DFT results

When Rh(CH2CHCH2)(CO)2 + Si2H6 → Rh(CH2CHCH2)(SiH3)2(CO)2 (gas phase, oxidative addition) is calculated with r2SCAN-D4//ωB97X-D3(BJ) (remark: the same calculation in ωB97M-V missed its lab check on transition metals' reaction enthalpies), the reaction enthalpy at 298 K is -60.7 kJ/mol.